At the GGA-PBEsol level, the KBrF6(11-20) surface in R-3m (film thickness 7.7 Å) shows a surface energy per unit area of 0.04 J m⁻².
According to PET-OMat-S (machine-learned potential), the Ni2ZrGe2(100) surface in I4/mmm (film thickness 7.6 Å) has a surface energy per unit area of 1.69 J m⁻².
According to GGA-PBEsol, the BaMg5Au2(100) surface in Immm (film thickness 10.8 Å) has a surface energy per unit area of 0.79 J m⁻².
According to HSE, the Ti4CSb2(001) surface in I4/mmm (film thickness 14.0 Å) (remark: doubtful: it includes the strain energy of another functional's geometry) has a surface energy per unit area of 0.67 J m⁻².
According to MACE-MPA-0 (machine-learned potential), the Ca2Zn3Al(010) surface in Cm (film thickness 4.5 Å) has a surface energy per unit area of 0.82 J m⁻².
At the r2SCAN+rVV10 level, the LaAgInGa(110) surface in F-43m (film thickness 7.5 Å) shows a surface energy per unit area of 0.95 J m⁻².
At the r²SCAN level, the Sc3PtGa2Al3(10-10) surface in P-62m (film thickness 5.8 Å) shows a surface energy per unit area of 1.79 J m⁻².
At the PET-OMAD-S (machine-learned potential) level, the TiW3(110) surface in Fm-3m (film thickness 8.9 Å) shows a surface energy per unit area of 3.05 J m⁻².
According to r2SCAN+D3(BJ)-ATM, the Pt5PdCu6(001) surface in P2/m (film thickness 6.5 Å) has a surface energy per unit area of 1.83 J m⁻².
According to SG4, the HgTl(110) surface in Pm-3m (film thickness 10.6 Å) has a surface energy per unit area of 0.30 J m⁻².
At the LDA level, the (110) surface of PtPd8As2 in C2/m (11.5 Å film) (remark: doubtful: it includes the strain energy of another functional's geometry) shows a surface energy per unit area of 1.86 J m⁻².
At the LDA level, the Y4Zn3Al(10-10) surface in R-3m (film thickness 5.8 Å) (remark: doubtful: it includes the strain energy of another functional's geometry) shows a surface energy per unit area of 1.53 J m⁻².